Calculated properties

Task: estimate the r²SCAN result for orthorhombic SnGeHfSiO$_8$ (space group Imm2).
Answer: energy of mixing from SnGeSi2O8 and SnGeHf2O8 in the Imm2 structure 37.63 meV/atom

Q: What does HSE06 give for orthorhombic Sn$_2$Ge$_2$HfSi$_3$O$_{16}$ (space group Pmm2) (remark: doubtful: it includes the strain energy of another functional's geometry)?
A: The energy of mixing from SnGeSi2O8 and SnGeHf2O8 in the Imm2 structure is 44.88 meV/atom.